TiTaW2Mo4 (R-3m), +1% biaxial strain in the (0001) plane; DFT-PBEsol; V/N: 15.8 Å^3/atom
BaCrSb2 (I4/mmm), at 2 GPa; DFT-PBE; V/N: 28.9 Å^3/atom